Relaxed structures from a DFT study of Cr at the Σ3 (111)[1-10] symmetric tilt grain boundary in bcc Mo

They can include metastable forms and reference structures, such as a clean host or a free molecule. Learned potentials proposed many of the starting structures, and made any amorphous part.

A periodic cell (1 Cr and 119 Mo atoms), relaxed in r2SCAN with the first 20 atoms held:
120
Lattice="8.9117 0 0 4.4559 7.7178 0 0 0 27.8113" pbc="T T T"
Mo 3.343 1.931 0.007
Mo 7.799 1.931 0.007
Mo 5.571 5.79 0.007
Mo 10.027 5.79 0.007
Mo 1.059 0.777 1.217
Mo 5.514 0.777 1.217
Mo 3.287 4.636 1.217
Mo 7.742 4.636 1.217
Mo 5.517 3.34 1.918
Mo 9.973 3.34 1.918
Mo 7.745 7.199 1.918
Mo 12.201 7.199 1.918
Mo 5.622 3.091 25.906
Mo 10.078 3.091 25.906
Mo 7.85 6.95 25.906
Mo 12.306 6.95 25.906
Mo 1.17 0.511 26.603
Mo 5.626 0.511 26.603
Mo 3.398 4.37 26.603
Mo 7.854 4.37 26.603
Mo 3.285 2.064 2.868
Mo 7.741 2.064 2.868
Mo 5.513 5.923 2.868
Mo 9.969 5.923 2.867
Mo 1.062 0.771 3.796
Mo 5.517 0.772 3.795
Mo 3.29 4.63 3.796
Mo 7.745 4.63 3.796
Mo 5.515 3.351 4.697
Mo 9.971 3.352 4.696
Mo 7.744 7.21 4.696
Mo 12.197 7.21 4.696
Mo 3.285 2.061 5.597
Mo 7.744 2.061 5.596
Mo 5.514 5.922 5.597
Mo 9.97 5.921 5.596
Mo 1.059 0.776 6.52
Mo 5.515 0.777 6.523
Mo 3.288 4.635 6.523
Mo 7.742 4.635 6.523
Mo 5.516 3.349 7.422
Mo 9.972 3.349 7.428
Mo 7.744 7.208 7.427
Mo 12.199 7.208 7.427
Mo 3.285 2.065 8.352
Mo 7.747 2.065 8.352
Mo 5.516 5.927 8.354
Mo 9.972 5.924 8.352
Mo 5.515 0.78 9.248
Mo 7.741 4.636 9.249
Mo 1.061 0.776 9.257
Mo 3.29 4.636 9.251
Mo 5.52 3.34 10.153
Mo 9.974 3.352 10.156
Mo 7.755 7.197 10.153
Mo 12.193 7.197 10.155
Mo 3.298 2.071 11.085
Mo 7.739 2.068 11.083
Mo 5.517 5.908 11.087
Mo 9.973 5.923 11.073
Mo 1.067 0.764 12.03
Mo 5.521 0.829 12.06
Mo 3.353 4.594 12.063
Mo 7.693 4.596 12.062
Cr 5.522 3.339 12.576
Mo 9.974 3.35 12.708
Mo 7.749 7.201 12.7
Mo 12.198 7.201 12.704
Mo 3.358 1.935 13.911
Mo 7.791 1.93 13.905
Mo 5.57 5.747 13.917
Mo 10.027 5.783 13.893
Mo 5.612 3.103 14.931
Mo 10.085 3.07 15.118
Mo 7.839 6.931 15.114
Mo 12.322 6.927 15.116
Mo 1.165 0.514 15.824
Mo 5.621 0.525 15.78
Mo 3.396 4.37 15.822
Mo 7.843 4.368 15.806
Mo 3.416 1.797 16.736
Mo 7.832 1.8 16.731
Mo 5.626 5.633 16.746
Mo 10.079 5.652 16.751
Mo 5.623 3.081 17.643
Mo 10.076 3.083 17.686
Mo 7.852 6.945 17.68
Mo 12.304 6.947 17.682
Mo 1.169 0.507 18.568
Mo 5.627 0.507 18.569
Mo 3.398 4.361 18.57
Mo 7.853 4.361 18.57
Mo 3.401 1.796 19.471
Mo 7.849 1.796 19.472
Mo 5.625 5.649 19.472
Mo 10.081 5.653 19.476
Mo 5.625 3.08 20.389
Mo 10.081 3.079 20.399
Mo 7.852 6.939 20.397
Mo 12.31 6.938 20.398
Mo 1.17 0.506 21.304
Mo 5.626 0.507 21.303
Mo 3.398 4.365 21.305
Mo 7.853 4.365 21.304
Mo 3.4 1.791 22.227
Mo 7.852 1.791 22.227
Mo 5.627 5.647 22.227
Mo 10.082 5.649 22.227
Mo 5.627 3.078 23.134
Mo 10.082 3.078 23.133
Mo 7.854 6.937 23.132
Mo 12.31 6.937 23.132
Mo 1.168 0.514 24.025
Mo 5.624 0.514 24.027
Mo 3.396 4.373 24.027
Mo 7.852 4.373 24.027
Mo 3.399 1.792 24.958
Mo 7.855 1.792 24.959
Mo 5.627 5.651 24.957
Mo 10.083 5.651 24.957

A periodic cell (1 Cr and 119 Mo atoms), relaxed in r2SCAN with the first 20 atoms held:
120
Lattice="8.9117 0 0 4.4559 7.7178 0 0 0 27.8113" pbc="T T T"
Mo 3.343 1.931 0.007
Mo 7.799 1.931 0.007
Mo 5.571 5.79 0.007
Mo 10.027 5.79 0.007
Mo 1.059 0.777 1.217
Mo 5.514 0.777 1.217
Mo 3.287 4.636 1.217
Mo 7.742 4.636 1.217
Mo 5.517 3.34 1.918
Mo 9.973 3.34 1.918
Mo 7.745 7.199 1.918
Mo 12.201 7.199 1.918
Mo 5.622 3.091 25.906
Mo 10.078 3.091 25.906
Mo 7.85 6.95 25.906
Mo 12.306 6.95 25.906
Mo 1.17 0.511 26.603
Mo 5.626 0.511 26.603
Mo 3.398 4.37 26.603
Mo 7.854 4.37 26.603
Mo 3.284 2.063 2.865
Mo 7.74 2.063 2.865
Mo 5.512 5.923 2.865
Mo 9.968 5.922 2.865
Mo 1.059 0.77 3.797
Mo 5.515 0.769 3.796
Mo 3.287 4.629 3.795
Mo 7.743 4.629 3.796
Mo 5.511 3.349 4.689
Mo 9.967 3.349 4.691
Mo 7.739 7.208 4.69
Mo 12.195 7.208 4.69
Mo 3.283 2.06 5.594
Mo 7.736 2.06 5.594
Mo 5.51 5.916 5.595
Mo 9.966 5.917 5.595
Mo 1.054 0.773 6.518
Mo 5.51 0.774 6.517
Mo 3.282 4.631 6.518
Mo 7.737 4.631 6.518
Mo 5.51 3.345 7.433
Mo 9.965 3.345 7.425
Mo 7.737 7.206 7.423
Mo 12.194 7.206 7.424
Mo 5.508 5.916 8.35
Mo 9.964 5.92 8.346
Mo 3.283 2.063 8.35
Mo 7.734 2.063 8.35
Mo 1.052 0.771 9.254
Mo 5.506 0.775 9.252
Mo 3.282 4.632 9.254
Mo 7.732 4.633 9.253
Mo 9.967 3.339 10.142
Mo 7.734 7.195 10.137
Mo 12.196 7.193 10.139
Mo 5.509 3.339 10.18
Mo 3.293 2.071 11.083
Mo 7.721 2.069 11.078
Mo 5.505 5.895 11.092
Mo 9.964 5.915 11.071
Mo 1.055 0.762 11.999
Mo 5.511 0.764 11.999
Mo 3.294 4.614 12.037
Mo 7.731 4.616 12.022
Mo 9.956 3.333 12.706
Mo 7.732 7.21 12.703
Mo 12.19 7.215 12.704
Mo 5.517 3.314 12.891
Mo 3.358 1.936 13.913
Mo 7.763 1.942 13.909
Mo 5.566 5.777 13.921
Mo 10.021 5.787 13.933
Mo 10.081 3.086 15.121
Mo 7.859 6.939 15.113
Mo 12.304 6.941 15.116
Cr 5.623 3.09 15.246
Mo 1.167 0.52 15.793
Mo 5.624 0.585 15.761
Mo 3.449 4.345 15.762
Mo 7.798 4.343 15.761
Mo 3.41 1.8 16.737
Mo 7.842 1.802 16.736
Mo 5.628 5.648 16.74
Mo 10.084 5.653 16.75
Mo 5.624 3.09 17.669
Mo 10.081 3.097 17.669
Mo 7.86 6.941 17.666
Mo 12.301 6.941 17.667
Mo 1.172 0.51 18.567
Mo 5.628 0.51 18.572
Mo 3.402 4.365 18.575
Mo 7.854 4.365 18.574
Mo 3.397 1.795 19.469
Mo 7.857 1.795 19.468
Mo 5.628 5.659 19.469
Mo 10.083 5.656 19.469
Mo 5.627 3.081 20.4
Mo 10.083 3.082 20.395
Mo 7.855 6.94 20.395
Mo 12.31 6.94 20.395
Mo 1.171 0.508 21.302
Mo 5.627 0.509 21.299
Mo 3.4 4.367 21.299
Mo 7.855 4.367 21.299
Mo 3.399 1.791 22.225
Mo 7.856 1.791 22.224
Mo 5.627 5.652 22.226
Mo 10.083 5.651 22.225
Mo 5.628 3.079 23.125
Mo 10.084 3.08 23.127
Mo 7.856 6.938 23.127
Mo 12.31 6.938 23.127
Mo 1.169 0.515 24.026
Mo 5.625 0.516 24.027
Mo 3.397 4.374 24.027
Mo 7.852 4.374 24.027
Mo 3.4 1.793 24.955
Mo 7.855 1.793 24.954
Mo 5.627 5.651 24.955
Mo 10.083 5.651 24.956

A periodic cell (1 Cr and 119 Mo atoms), relaxed in r2SCAN with the first 20 atoms held:
120
Lattice="8.9117 0 0 4.4559 7.7178 0 0 0 27.8113" pbc="T T T"
Mo 3.343 1.931 0.007
Mo 7.799 1.931 0.007
Mo 5.571 5.79 0.007
Mo 10.027 5.79 0.007
Mo 1.059 0.777 1.217
Mo 5.514 0.777 1.217
Mo 3.287 4.636 1.217
Mo 7.742 4.636 1.217
Mo 5.517 3.34 1.918
Mo 9.973 3.34 1.918
Mo 7.745 7.199 1.918
Mo 12.201 7.199 1.918
Mo 5.622 3.091 25.906
Mo 10.078 3.091 25.906
Mo 7.85 6.95 25.906
Mo 12.306 6.95 25.906
Mo 1.17 0.511 26.603
Mo 5.626 0.511 26.603
Mo 3.398 4.37 26.603
Mo 7.854 4.37 26.603
Mo 3.285 2.063 2.862
Mo 7.741 2.063 2.862
Mo 5.513 5.922 2.863
Mo 9.969 5.922 2.862
Mo 1.061 0.77 3.794
Mo 5.517 0.77 3.794
Mo 3.289 4.628 3.794
Mo 7.744 4.628 3.794
Mo 5.514 3.349 4.687
Mo 9.97 3.349 4.686
Mo 7.742 7.208 4.686
Mo 12.198 7.208 4.686
Mo 3.286 2.06 5.59
Mo 7.74 2.06 5.59
Mo 5.513 5.917 5.59
Mo 9.969 5.918 5.587
Mo 1.058 0.773 6.516
Mo 5.514 0.776 6.512
Mo 3.289 4.631 6.511
Mo 7.739 4.631 6.511
Mo 5.514 3.347 7.437
Mo 9.97 3.349 7.416
Mo 7.745 7.203 7.416
Mo 12.195 7.203 7.416
Mo 3.301 2.07 8.343
Mo 7.728 2.07 8.343
Mo 5.514 5.904 8.343
Mo 9.97 5.921 8.331
Mo 1.058 0.773 9.237
Mo 5.513 0.8 9.245
Mo 3.308 4.619 9.244
Mo 7.719 4.619 9.244
Cr 5.517 3.334 10.118
Mo 9.972 3.337 10.117
Mo 7.745 7.196 10.117
Mo 12.199 7.196 10.117
Mo 3.303 2.067 11.043
Mo 7.727 2.067 11.043
Mo 5.515 5.9 11.042
Mo 9.97 5.918 11.045
Mo 1.064 0.758 11.986
Mo 5.519 0.767 11.972
Mo 3.3 4.614 11.967
Mo 7.74 4.615 11.968
Mo 5.518 3.337 12.611
Mo 9.972 3.337 12.683
Mo 7.743 7.196 12.683
Mo 12.201 7.196 12.684
Mo 3.341 1.927 13.903
Mo 7.795 1.927 13.901
Mo 5.567 5.782 13.902
Mo 10.024 5.785 13.892
Mo 5.618 3.09 15.062
Mo 10.078 3.085 15.11
Mo 7.846 6.945 15.111
Mo 12.308 6.944 15.112
Mo 1.163 0.52 15.821
Mo 5.619 0.523 15.809
Mo 3.391 4.379 15.817
Mo 7.845 4.379 15.813
Mo 7.846 1.8 16.75
Mo 3.399 1.8 16.751
Mo 5.623 5.652 16.752
Mo 10.079 5.657 16.753
Mo 5.621 3.089 17.67
Mo 10.076 3.089 17.686
Mo 7.849 6.949 17.686
Mo 12.304 6.949 17.686
Mo 1.169 0.51 18.577
Mo 5.625 0.51 18.576
Mo 3.397 4.369 18.576
Mo 7.852 4.368 18.576
Mo 3.398 1.8 19.479
Mo 7.851 1.8 19.479
Mo 5.625 5.656 19.479
Mo 10.08 5.657 19.481
Mo 5.624 3.084 20.4
Mo 10.08 3.083 20.403
Mo 7.852 6.942 20.403
Mo 12.308 6.942 20.403
Mo 1.169 0.51 21.308
Mo 5.625 0.51 21.309
Mo 3.397 4.368 21.309
Mo 7.853 4.368 21.309
Mo 3.398 1.793 22.232
Mo 7.853 1.793 22.232
Mo 5.626 5.651 22.232
Mo 10.081 5.652 22.232
Mo 5.626 3.08 23.135
Mo 10.082 3.08 23.135
Mo 7.854 6.939 23.135
Mo 12.31 6.939 23.135
Mo 1.168 0.516 24.029
Mo 5.624 0.516 24.029
Mo 3.396 4.375 24.029
Mo 7.852 4.375 24.029
Mo 3.399 1.793 24.959
Mo 7.855 1.793 24.96
Mo 5.627 5.652 24.959
Mo 10.083 5.652 24.959

A periodic cell (1 Cr and 119 Mo atoms), relaxed in r2SCAN with the first 20 atoms held:
120
Lattice="8.9117 0 0 4.4559 7.7178 0 0 0 27.8113" pbc="T T T"
Mo 3.343 1.931 0.007
Mo 7.799 1.931 0.007
Mo 5.571 5.79 0.007
Mo 10.027 5.79 0.007
Mo 1.059 0.777 1.217
Mo 5.514 0.777 1.217
Mo 3.287 4.636 1.217
Mo 7.742 4.636 1.217
Mo 5.517 3.34 1.918
Mo 9.973 3.34 1.918
Mo 7.745 7.199 1.918
Mo 12.201 7.199 1.918
Mo 5.622 3.091 25.906
Mo 10.078 3.091 25.906
Mo 7.85 6.95 25.906
Mo 12.306 6.95 25.906
Mo 1.17 0.511 26.603
Mo 5.626 0.511 26.603
Mo 3.398 4.37 26.603
Mo 7.854 4.37 26.603
Mo 3.285 2.063 2.863
Mo 7.74 2.063 2.863
Mo 5.513 5.922 2.863
Mo 9.969 5.922 2.863
Mo 1.061 0.769 3.794
Mo 5.516 0.769 3.794
Mo 3.289 4.628 3.794
Mo 7.744 4.628 3.794
Mo 5.513 3.349 4.687
Mo 9.969 3.349 4.688
Mo 7.741 7.207 4.688
Mo 12.197 7.207 4.688
Mo 3.285 2.059 5.59
Mo 7.74 2.059 5.59
Mo 5.513 5.917 5.59
Mo 9.969 5.917 5.59
Mo 1.057 0.772 6.514
Mo 5.513 0.772 6.513
Mo 3.285 4.631 6.513
Mo 7.741 4.631 6.513
Mo 5.513 3.345 7.422
Mo 9.969 3.345 7.419
Mo 7.741 7.204 7.419
Mo 12.197 7.204 7.419
Mo 3.286 2.062 8.343
Mo 7.739 2.062 8.343
Mo 5.513 5.918 8.343
Mo 9.969 5.92 8.341
Mo 1.056 0.772 9.246
Mo 5.512 0.773 9.246
Mo 3.285 4.631 9.246
Mo 7.739 4.631 9.246
Mo 9.971 3.336 10.137
Mo 7.742 7.195 10.136
Mo 12.2 7.195 10.136
Mo 5.515 3.336 10.152
Mo 3.288 2.059 11.071
Mo 7.737 2.059 11.071
Mo 5.513 5.911 11.073
Mo 9.969 5.916 11.069
Mo 1.061 0.76 12.003
Mo 5.517 0.759 12.005
Mo 3.291 4.617 12.013
Mo 7.744 4.617 12.011
Mo 9.969 3.336 12.71
Mo 7.742 7.198 12.711
Mo 12.198 7.199 12.71
Mo 5.515 3.332 12.757
Mo 3.341 1.928 13.924
Mo 7.792 1.928 13.925
Mo 5.568 5.785 13.926
Mo 10.023 5.788 13.933
Mo 10.078 3.087 15.137
Mo 7.85 6.948 15.138
Mo 12.306 6.948 15.137
Mo 5.623 3.092 15.208
Mo 1.164 0.524 15.837
Mo 5.62 0.534 15.857
Mo 3.399 4.378 15.851
Mo 7.841 4.378 15.853
Mo 3.413 1.81 16.78
Mo 7.837 1.809 16.781
Mo 5.625 5.64 16.78
Mo 10.081 5.658 16.778
Cr 5.621 3.095 17.706
Mo 10.078 3.092 17.706
Mo 12.306 6.95 17.705
Mo 7.85 6.95 17.706
Mo 1.17 0.512 18.586
Mo 5.626 0.537 18.579
Mo 3.421 4.357 18.578
Mo 7.831 4.358 18.578
Mo 3.412 1.809 19.479
Mo 7.839 1.808 19.479
Mo 5.626 5.643 19.479
Mo 10.082 5.659 19.491
Mo 5.625 3.085 20.385
Mo 10.081 3.088 20.405
Mo 7.856 6.942 20.406
Mo 12.307 6.942 20.406
Mo 1.17 0.511 21.306
Mo 5.626 0.514 21.311
Mo 3.4 4.368 21.31
Mo 7.851 4.368 21.311
Mo 3.4 1.794 22.232
Mo 7.853 1.794 22.232
Mo 5.626 5.651 22.232
Mo 10.082 5.652 22.235
Mo 5.627 3.081 23.136
Mo 10.083 3.08 23.137
Mo 7.855 6.94 23.137
Mo 12.311 6.94 23.137
Mo 1.168 0.516 24.029
Mo 5.624 0.517 24.028
Mo 3.397 4.375 24.029
Mo 7.852 4.375 24.029
Mo 3.399 1.793 24.96
Mo 7.855 1.793 24.96
Mo 5.627 5.652 24.96
Mo 10.083 5.652 24.96

A periodic cell (1 Cr and 120 Mo atoms), relaxed in r2SCAN with the first 20 atoms held:
121
Lattice="8.9117 0 0 4.4559 7.7178 0 0 0 27.8113" pbc="T T T"
Mo 3.343 1.931 0.007
Mo 7.799 1.931 0.007
Mo 5.571 5.79 0.007
Mo 10.027 5.79 0.007
Mo 1.059 0.777 1.217
Mo 5.514 0.777 1.217
Mo 3.287 4.636 1.217
Mo 7.742 4.636 1.217
Mo 5.517 3.34 1.918
Mo 9.973 3.34 1.918
Mo 7.745 7.199 1.918
Mo 12.201 7.199 1.918
Mo 5.622 3.091 25.906
Mo 10.078 3.091 25.906
Mo 7.85 6.95 25.906
Mo 12.306 6.95 25.906
Mo 1.17 0.511 26.603
Mo 5.626 0.511 26.603
Mo 3.398 4.37 26.603
Mo 7.854 4.37 26.603
Mo 3.288 2.057 2.846
Mo 7.743 2.057 2.845
Mo 5.515 5.915 2.845
Mo 9.971 5.916 2.844
Mo 1.066 0.759 3.77
Mo 5.522 0.759 3.775
Mo 3.294 4.616 3.775
Mo 7.749 4.616 3.775
Mo 5.52 3.333 4.655
Mo 9.976 3.335 4.654
Mo 7.75 7.191 4.654
Mo 12.203 7.192 4.654
Mo 3.294 2.039 5.556
Mo 7.75 2.039 5.555
Mo 5.522 5.899 5.554
Mo 9.978 5.898 5.55
Mo 1.069 0.749 6.463
Mo 5.524 0.75 6.471
Mo 3.298 4.607 6.471
Mo 7.751 4.607 6.471
Mo 5.527 3.317 7.375
Mo 9.982 3.326 7.369
Mo 7.762 7.171 7.368
Mo 12.202 7.171 7.368
Mo 3.306 2.031 8.282
Mo 7.751 2.03 8.283
Mo 5.528 5.88 8.282
Mo 9.985 5.884 8.275
Mo 1.073 0.737 9.122
Mo 5.531 0.733 9.194
Mo 3.302 4.591 9.195
Mo 7.759 4.591 9.195
Mo 5.533 3.298 10.087
Mo 9.989 3.317 10.071
Mo 7.778 7.148 10.062
Mo 12.199 7.149 10.066
Mo 3.332 2.023 10.986
Mo 7.736 2.024 10.989
Mo 5.535 5.839 10.98
Mo 9.992 5.865 11.007
Mo 1.08 0.718 11.695
Mo 5.539 0.716 11.963
Mo 3.31 4.572 11.964
Mo 7.765 4.571 11.965
Mo 5.537 3.286 12.676
Mo 9.997 3.286 12.676
Mo 7.79 7.125 12.65
Mo 12.209 7.129 12.661
Cr 1.11 0.643 13.913
Mo 3.307 1.911 13.915
Mo 7.826 1.913 13.916
Mo 5.568 5.827 13.908
Mo 10.023 5.789 13.913
Mo 5.597 3.144 15.147
Mo 7.831 7.008 15.149
Mo 10.051 3.18 15.174
Mo 12.266 7.004 15.159
Mo 5.598 0.574 15.861
Mo 3.374 4.433 15.858
Mo 7.824 4.433 15.858
Mo 1.146 0.568 16.128
Mo 3.399 1.868 16.84
Mo 7.806 1.867 16.843
Mo 5.602 5.679 16.834
Mo 10.057 5.715 16.817
Mo 5.604 3.136 17.737
Mo 10.061 3.154 17.76
Mo 7.849 6.984 17.755
Mo 12.272 6.984 17.758
Mo 5.607 0.555 18.629
Mo 3.38 4.414 18.63
Mo 7.835 4.415 18.629
Mo 1.153 0.551 18.702
Mo 3.387 1.84 19.541
Mo 7.833 1.841 19.541
Mo 5.611 5.69 19.541
Mo 10.066 5.697 19.548
Mo 5.612 3.117 20.448
Mo 10.068 3.126 20.456
Mo 7.849 6.971 20.454
Mo 12.288 6.971 20.455
Mo 1.159 0.539 21.359
Mo 5.615 0.54 21.352
Mo 3.388 4.397 21.352
Mo 7.841 4.396 21.352
Mo 3.389 1.815 22.267
Mo 7.846 1.815 22.267
Mo 5.618 5.675 22.268
Mo 10.073 5.675 22.272
Mo 5.62 3.098 23.167
Mo 10.076 3.1 23.169
Mo 7.848 6.956 23.169
Mo 12.302 6.956 23.169
Mo 5.619 0.529 24.048
Mo 3.392 4.387 24.048
Mo 7.847 4.386 24.048
Mo 1.163 0.528 24.053
Mo 3.397 1.8 24.977
Mo 7.852 1.8 24.977
Mo 5.624 5.659 24.978
Mo 10.08 5.659 24.979

A periodic cell (1 Cr and 119 Mo atoms, net moment 1.5 μB), relaxed in r2SCAN with the first 20 atoms held:
120
Lattice="8.9117 0 0 4.4559 7.7178 0 0 0 27.8113" pbc="T T T"
Mo 3.343 1.931 0.007
Mo 7.799 1.931 0.007
Mo 5.571 5.79 0.007
Mo 10.027 5.79 0.007
Mo 1.059 0.777 1.217
Mo 5.514 0.777 1.217
Mo 3.287 4.636 1.217
Mo 7.742 4.636 1.217
Mo 5.517 3.34 1.918
Mo 9.973 3.34 1.918
Mo 7.745 7.199 1.918
Mo 12.201 7.199 1.918
Mo 5.622 3.091 25.906
Mo 10.078 3.091 25.906
Mo 7.85 6.95 25.906
Mo 12.306 6.95 25.906
Mo 1.17 0.511 26.603
Mo 5.626 0.511 26.603
Mo 3.398 4.37 26.603
Mo 7.854 4.37 26.603
Mo 3.285 2.064 2.861
Mo 7.74 2.064 2.861
Mo 5.513 5.923 2.861
Mo 9.969 5.923 2.864
Mo 1.061 0.771 3.79
Mo 5.517 0.77 3.792
Mo 3.289 4.63 3.792
Mo 7.744 4.63 3.792
Mo 9.969 3.348 4.685
Mo 5.514 3.35 4.685
Mo 7.74 7.21 4.686
Mo 12.199 7.21 4.686
Mo 3.285 2.061 5.587
Mo 7.74 2.061 5.587
Mo 5.513 5.92 5.587
Mo 9.969 5.919 5.586
Mo 1.057 0.776 6.514
Mo 5.513 0.773 6.509
Mo 3.284 4.635 6.509
Mo 7.743 4.635 6.509
Mo 5.514 3.348 7.416
Mo 9.97 3.351 7.413
Mo 7.744 7.206 7.413
Mo 12.195 7.205 7.413
Mo 3.288 2.065 8.335
Mo 7.739 2.066 8.335
Mo 5.513 5.92 8.335
Mo 9.969 5.924 8.345
Mo 1.056 0.776 9.223
Mo 5.513 0.773 9.241
Mo 3.282 4.636 9.24
Mo 7.744 4.636 9.24
Mo 5.516 3.339 10.129
Mo 9.971 3.322 10.132
Mo 7.726 7.209 10.134
Mo 12.217 7.209 10.132
Mo 3.293 2.066 11.056
Mo 7.735 2.066 11.055
Mo 5.514 5.91 11.053
Mo 9.969 5.922 11.072
Cr 1.062 0.766 11.956
Mo 5.519 0.757 12.003
Mo 3.284 4.624 11.994
Mo 7.753 4.622 11.997
Mo 5.513 3.344 12.711
Mo 9.973 3.32 12.698
Mo 7.722 7.207 12.694
Mo 12.222 7.207 12.693
Mo 3.318 1.917 13.882
Mo 7.824 1.914 13.882
Mo 5.568 5.803 13.881
Mo 10.025 5.783 13.913
Mo 5.627 3.077 15.131
Mo 10.08 3.099 15.126
Mo 7.864 6.938 15.112
Mo 12.295 6.937 15.115
Mo 1.167 0.516 15.806
Mo 5.623 0.521 15.829
Mo 3.399 4.375 15.82
Mo 7.847 4.375 15.823
Mo 3.397 1.795 16.755
Mo 7.857 1.794 16.757
Mo 5.627 5.656 16.752
Mo 10.082 5.655 16.763
Mo 5.624 3.088 17.697
Mo 10.08 3.088 17.693
Mo 7.851 6.946 17.69
Mo 12.309 6.946 17.691
Mo 1.172 0.507 18.578
Mo 5.627 0.509 18.583
Mo 3.401 4.367 18.583
Mo 7.854 4.367 18.584
Mo 3.399 1.797 19.486
Mo 7.856 1.797 19.486
Mo 5.627 5.656 19.486
Mo 10.083 5.656 19.488
Mo 5.626 3.082 20.408
Mo 10.082 3.081 20.407
Mo 7.854 6.941 20.407
Mo 12.311 6.941 20.407
Mo 1.171 0.508 21.313
Mo 5.627 0.509 21.314
Mo 3.399 4.367 21.314
Mo 7.854 4.367 21.314
Mo 3.399 1.791 22.235
Mo 7.856 1.791 22.235
Mo 5.627 5.651 22.235
Mo 10.083 5.651 22.235
Mo 5.627 3.079 23.139
Mo 10.083 3.079 23.138
Mo 7.855 6.938 23.139
Mo 12.311 6.938 23.139
Mo 1.169 0.515 24.031
Mo 5.625 0.515 24.03
Mo 3.397 4.374 24.03
Mo 7.853 4.374 24.03
Mo 3.399 1.793 24.962
Mo 7.855 1.793 24.962
Mo 5.627 5.652 24.962
Mo 10.083 5.651 24.962

A periodic cell (1 Cr and 119 Mo atoms, net moment 2.9 μB), relaxed in r2SCAN with the first 20 atoms held:
120
Lattice="8.9117 0 0 4.4559 7.7178 0 0 0 27.8113" pbc="T T T"
Mo 3.343 1.931 0.007
Mo 7.799 1.931 0.007
Mo 5.571 5.79 0.007
Mo 10.027 5.79 0.007
Mo 1.059 0.777 1.217
Mo 5.514 0.777 1.217
Mo 3.287 4.636 1.217
Mo 7.742 4.636 1.217
Mo 5.517 3.34 1.918
Mo 9.973 3.34 1.918
Mo 7.745 7.199 1.918
Mo 12.201 7.199 1.918
Mo 5.622 3.091 25.906
Mo 10.078 3.091 25.906
Mo 7.85 6.95 25.906
Mo 12.306 6.95 25.906
Mo 1.17 0.511 26.603
Mo 5.626 0.511 26.603
Mo 3.398 4.37 26.603
Mo 7.854 4.37 26.603
Mo 3.286 2.063 2.861
Mo 7.742 2.062 2.86
Mo 5.513 5.923 2.861
Mo 9.97 5.922 2.861
Mo 1.063 0.769 3.79
Mo 5.518 0.769 3.79
Mo 3.29 4.629 3.79
Mo 7.746 4.629 3.791
Mo 5.516 3.349 4.682
Mo 9.971 3.349 4.683
Mo 7.744 7.207 4.683
Mo 12.199 7.208 4.684
Mo 3.288 2.059 5.585
Mo 7.744 2.058 5.584
Mo 5.514 5.918 5.584
Mo 9.973 5.917 5.584
Mo 1.064 0.774 6.507
Mo 5.515 0.774 6.507
Mo 3.289 4.628 6.507
Mo 7.745 4.631 6.506
Mo 5.52 3.346 7.412
Mo 9.972 3.346 7.412
Mo 7.746 7.202 7.41
Mo 12.201 7.204 7.415
Mo 3.29 2.059 8.334
Mo 7.746 2.058 8.331
Mo 5.516 5.92 8.33
Mo 9.976 5.92 8.33
Mo 1.064 0.772 9.237
Mo 5.516 0.772 9.236
Mo 3.29 4.627 9.236
Mo 7.745 4.631 9.237
Mo 5.525 3.339 10.126
Mo 9.974 3.338 10.128
Mo 7.749 7.189 10.124
Mo 12.205 7.195 10.135
Mo 3.291 2.057 11.062
Mo 7.748 2.051 11.054
Mo 5.508 5.919 11.058
Mo 9.986 5.917 11.056
Mo 1.079 0.765 12.008
Mo 5.511 0.766 12.005
Mo 3.296 4.612 12.014
Mo 7.753 4.617 11.99
Mo 5.539 3.344 12.692
Mo 9.961 3.344 12.703
Mo 7.75 7.171 12.676
Mo 12.202 7.202 12.701
Cr 3.349 1.93 13.912
Mo 7.801 1.926 13.903
Mo 5.571 5.788 13.921
Mo 10.033 5.789 13.914
Mo 5.642 3.104 15.134
Mo 10.063 3.106 15.144
Mo 7.854 6.932 15.116
Mo 12.313 6.944 15.12
Mo 1.179 0.531 15.812
Mo 5.619 0.529 15.81
Mo 3.397 4.369 15.817
Mo 7.852 4.385 15.833
Mo 3.401 1.802 16.761
Mo 7.855 1.791 16.764
Mo 5.623 5.666 16.769
Mo 10.091 5.669 16.768
Mo 5.631 3.096 17.698
Mo 10.077 3.096 17.698
Mo 7.854 6.949 17.694
Mo 12.31 6.953 17.687
Mo 1.175 0.516 18.586
Mo 5.627 0.516 18.587
Mo 3.401 4.37 18.587
Mo 7.857 4.372 18.586
Mo 3.401 1.802 19.487
Mo 7.857 1.8 19.492
Mo 5.627 5.663 19.491
Mo 10.087 5.663 19.491
Mo 5.63 3.088 20.411
Mo 10.082 3.087 20.412
Mo 7.856 6.943 20.41
Mo 12.312 6.945 20.407
Mo 1.175 0.514 21.315
Mo 5.626 0.514 21.315
Mo 3.4 4.368 21.315
Mo 7.856 4.372 21.316
Mo 3.401 1.794 22.237
Mo 7.856 1.794 22.237
Mo 5.628 5.654 22.238
Mo 10.085 5.655 22.238
Mo 5.629 3.082 23.14
Mo 10.084 3.082 23.14
Mo 7.856 6.94 23.14
Mo 12.312 6.94 23.138
Mo 1.169 0.516 24.032
Mo 5.626 0.517 24.033
Mo 3.398 4.376 24.032
Mo 7.854 4.375 24.031
Mo 3.4 1.793 24.962
Mo 7.856 1.793 24.962
Mo 5.627 5.653 24.962
Mo 10.084 5.653 24.962
